First-principles data

According to LAK + Landauer transport, Mg at the Σ7(321)[-111] symmetric tilt GB in fcc Ir (solute in place of Ir, solute density per area 3.62 nm⁻²) (remark: the same calculation in r2SCAN missed its lab check on pure metals' clean boundaries; the solute changed the boundary's structure; may not be converged) has a change in specific resistance relative to the clean grain boundary of 0.139 fΩ m², an areal resistance of 0.956 fΩ m², a mean reflection coefficient for electrons of 65.4 % and a Landauer G/A of 0.6838 ×10¹⁵ S/m². At the r2SCAN-D4//ωB97X-D3(BJ) level, the homogeneous gas-phase protolytic reaction between NbI5 and H2O2 producing Nb(OOH)I4 and HI (remark: the same calculation in ωB97M-V missed its lab check on transition metals' reaction enthalpies) shows a Δ_rH(298 K) of -45.2 kJ/mol. At the PBEsol ΔSCF on HSE06 geometries level, an O atom (bonded to 1 P at 1.61 Å and 1 Si at 1.63 Å with an angle of 152°; bonded to the added P; 1.8 Å into the amorphous SiO2 from the interface) at a Si dangling bond (backed by two O and one Si) with P in place of the Si (charge 0; 1.5 Å into the amorphous SiO2 from the interface) in a stack of SiO2 on the (110) surface of Si0.75Ge0.25 constrained in plane to the silicon lattice (remark: atoms' shifts narrowly missed their lab check; one small model of the interface) shows a ΔE_B(O 1s) referenced to the average line position inside the a-SiO2 layer without the defect of -0.57 eV, a ΔE_init(O 1s) relative to the mean binding energy inside defect-free a-SiO2 of 0.42 eV and an O 1s binding energy shift arising from final-state effects, relative to the average line inside the amorphous SiO2 in the absence of the defect of -0.99 eV. At the r²SCAN level, N on C's site near the interface of nitrided SiO2 on the polar faces of 4H-SiC (Si-face 4H-SiC(0001)/nitrided SiO2 interface 1, 1.4 Å on the 4H-SiC side) (remark: one site in one model; one charge is only metastable; the same calculation in HSE06 missed its lab check) shows an ε(+1/0) − E_VBM, 4H-SiC of 2.87 eV and an ε(+1/-1) − E_VBM, 4H-SiC of 2.66 eV. According to PBEsol on HSE06 geometries, Bi_In in bixbyite indium sesquioxide (charge +1, spin 1/2, on the In site with 6 O at a mean 2.19 Å, about C2 symmetry, nucleus: Bi with 6 O at 2.17 to 2.25 Å, part of the defect and with the most spin) (remark: the isotropic part lacks core polarization) has a ²⁰⁹Bi isotropic hyperfine coupling constant A_iso of 20163 MHz and an anisotropic ²⁰⁹Bi hyperfine constant b (A∥ = a + 2b) of 5.41 MHz. According to DD-RSH-CAM, Au_Mg in Mg3CdTe4 (P-43m) (alloy with ordered site occupancies) (remark: this method missed its lab check) has a minimum stable charge q_min of -1 e. According to RPBE, a single Co adatom on the Co_0.75Ga_0.25 surface alloy on Co(0001) (alloyed in the top layer only) (remark: the added element's arrangement is assumed) has a nearest-neighbour distance to Co at the preferred adsorption site of 2.28 Å, a Δz from the clean surface's topmost atom, at the most stable binding site of 1.33 Å, a net atomic charge from Bader analysis at the most stable site of 0.06 e and a magnitude of the adatom's Hirshfeld magnetic moment (spin only) at the lowest-energy site of 2.15 Bohr magnetons. According to HSE06 ΔSCF, a Si atom (bonded to 3 O at 1.60 to 1.62 Å and 1 Br at 2.20 Å; bonded to the added Br; 3.2 Å into the amorphous SiO2 from the interface) at a Si dangling bond (backed by three O) with added Br (charge 0; 2.9 Å into the amorphous SiO2 from the interface) in a stack of SiO2-covered Si(001) (remark: atoms' shifts narrowly missed their lab check; one small model of the interface; the frozen core made Si's shifts 12% too large in test molecules) has an E_B(Si 2p, with defect) − E_B(Si 2p, same atom without defect) of 0.76 eV. At the GGA-PBEsol level, S-for-Si substitution at the (103)[010] symmetric tilt grain boundary in MoSi2 with the C11b structure (0.99 nm² per solute atom) (remark: not checked against measurements) shows a segregation energy at the most stable site, relative to a substitutional site in bulk MoSi2 (negative = favorable segregation) of -0.24 eV. According to rev-vdW-DF2, an ordered monolayer of the phosphonic acid C11H26NO3P (R-PO(OH)2 → RPO3H* + H*, R = 11-aminoundecyl, H* on a surface anion) on bare rutile TiO2(110) (2.61 molecules/nm², 1 per cell) (remark: this kind of calculation missed its lab check; sensitive to the slab's thickness; such changes were mostly too negative) has a WF shift vs. uncoated substrate (flat-band vacuum-level step) of -1.32 eV. At the r²SCAN level, Sb_Ga in gallium(III) antimonide (spin magnetic moments of 0 and 1 μB in charge states +2 and +1, respectively) (remark: such barriers missed their lab check, and real ones can be far lower) shows a Marcus activation energy for electron capture by the defect in charge state +2 of 0.14 eV, a classical thermal barrier for hole capture from the 1D configuration-coordinate model, starting charge state +1 of 0.01 eV and a Marcus barrier for hole capture in charge state +1 of 0.01 eV. According to PBE0-D3(BJ) on r2SCAN+rVV10 geometries, one He atom in LaAlO3 in the amorphous state (at one cell's lowest site, centred 2.56 Å from the nearest atom of the undisturbed glass, closest contacts He to O 2.62 Å and He to O 2.62 Å) (remark: not checked against measurements; a learned potential made the glass) has a gas insertion energy E_ins (w.r.t. the free gas, negative for binding) of 0.17 eV. According to GGA-PBEsol, the band of the torsion of OH bonded to Si (mixed with the skeletal bend at C bonded to three C and Ru; one mode per cell) at the reacting site after the step O-H* + Ru(EtCp)(dmpd) → O-Ru(dmpd)* + EtCpH (dmpd = 2,4-dimethylpentadienyl) on hydroxylated (101) face of α-cristobalite SiO2 with 4.9 OH nm⁻² present as single silanols (in-plane cell area of 1.6 nm²) (remark: not checked against measurements; the product may have lower forms; less sure, as it couples to atoms that were held; rough, from few k-points) has an IR intensity per cell summed over both in-plane directions of 33 km/mol. At the r²SCAN level, W incorporated on the Si sublattice where C54-type TiSi2(001) coherently joins O-terminated low-quartz SiO2(0001) (1 solute atom/0.59 nm², supercell matching 1:1 surface cells, rotation θ = 0.1°, ε(SiO2) = -2.9%, -3.4%, with a < b < c) (remark: this method missed its lab check; an idealized interface, with no sites tried inside the SiO2; may not be fully relaxed; may depend strongly on the coverage; the host has moments that may be an artifact; the conductor would break within itself first; the fracture surfaces are metastable; the bare oxygen-rich face may have a lower form) shows a Rice-Wang change in cleavage work per impurity atom (negative when embrittling), impurity left on the TiSi2 side of the cleaved interface of -0.39 eV and a change in Griffith work of interfacial separation due to the solute, per unit area, solute on the TiSi2 free surface after cleavage of -0.11 J/m2. At the LDA level, rock-salt AlN co-doped with 4.17 at.% Be and 4.17 at.% Sn (cation basis) (cell and ions relaxed to zero stress, single Al44Be2Sn2N48 SQS cell) (remark: the same calculation in r2SCAN+rVV10 missed its lab check) shows an E − E_wz of 254.2 meV per formula unit. At the GGA-PBEsol level, Al_6/RuAl(110) (clean surface) (most stable three-dimensional or standing geometry) shows a closest Al···Al contact within the cluster of 2.55 Å, a shortest distance to a surface Ru atom of 2.34 Å, a net Bader charge of the cluster of 4.45 e, a net spin magnetisation of the cluster by Hirshfeld partitioning of 0.0 Bohr magnetons and an E_adh, frozen free-cluster reference (positive = bound) of 15.78 eV. At the ωB97X-D3(BJ) level, the gas-phase protolysis GaF3 + CH3SH → Ga(CH3S)F2 + HF shows a ΔS_rxn at 298 K and 1 bar of -6.4 J/(mol K) and a change in zero-point energy on reaction of 0.7 kJ/mol. At the r2SCAN+rVV10 level, one Cd atom on free-standing pristine monolayer 1T-TiS2 (remark: not checked against measurements) shows a penetration barrier through the sheet from the landing site of 3.13 eV. At the r2SCAN+rVV10 level, the removal of one surface atom as AlBr3(g) on (1-102) surface of α-Al2O3 with 6.6 HBr per nm² adsorbed on the clean surface (surface area of 1.22 nm² per cell) (remark: not checked against measurements; a rebuilt layer, which a real surface needn't reach; an upper bound) shows an E_removal (easiest site found, any ligands from the surface) of 3.17 eV. According to LC-ωPBE-D3(BJ)/SMD//B3LYP-D4, the aqueous cleavage of the Ge-Ge bond of Ge(OH)3-GeH3 (a cluster model of germanium) by acid hydrolysis with H3O⁺ (3 further explicit waters, etchant at 1 mol/L, associative path) (remark: this method missed its lab check; probably too high, as the hydronium must stay beside the bond; ωB97M-V's barriers for Ge and SiGe are far above those from measured etch rates) has an activation free energy at 25 °C (largest rise from the reactants or any earlier minimum) of 222.9 kJ/mol and a log10 of the per-bond transition state theory rate in s⁻¹ at 25 °C in 1 M etchant of -26.3. At the RPBE//r2SCAN+rVV10 level, a neutral P atom on C's site in H-covered diamond(111) (in-plane supercell area of 0.88 nm²) (remark: r2SCAN+rVV10 missed its lab check; a carrier lies partly on the slab's underside; a state is metallic, and so sensitive to the k-mesh) shows a segregation energy from the eighth atomic layer to the top atomic layer (negative if favourable) of -1.88 eV, a segregation energy from the eighth atomic layer to the second atomic layer (negative if favourable) of -0.91 eV, a segregation energy from the eighth atomic layer to the third atomic layer (negative if favourable) of -0.29 eV, a segregation energy from the eighth atomic layer to the fourth atomic layer (negative if favourable) of -0.12 eV and a segregation energy from the eighth atomic layer to the top atomic layer, with that site's H gone to the gas as ½ H2 (negative if favourable) of -3.91 eV. According to detailed balance with unit sticking on r2SCAN+rVV10//rev-vdW-DF2, CH3CHO on Al/Cu-terminated η2-CuAl(001) (axis setting b < c < a) (remark: the same calculation in rev-vdW-DF2 missed its lab check on binding energies) has a log10 k_des (s⁻¹) at 200 °C of -2.5, a log10 k_des (s⁻¹) at 300 °C of 1.0 and a log10 k_des (s⁻¹) at 400 °C of 3.4. According to optB88-vdW//rev-vdW-DF2, N2H4 adsorbed on Mo(110) precovered with 2.9 (CH3)3CN per nm² (1.75 nm² cell) (remark: the same calculation in rev-vdW-DF2 missed its lab check on clean surfaces; the clean surface's cell may differ in width) has an E_ads − E_ads(clean surface), positive if weaker of 0.55 eV. At the LC-ωPBE-D3(BJ)/SMD//B3LYP-D4 with no outer waters level, [Hf(OH)4(H2O)2](aq) + C7H6O2(aq) = [Hf(C7H5O2)(OH)3(H2O)2](aq) + H2O (ligand, in any protonation state: benzoate) (remark: not checked against measurements, and ωB97M-V/SMD's mean absolute error on binding constants is 9.3 log units) shows a decimal logarithm of the equilibrium constant K at 25 °C of 4.1.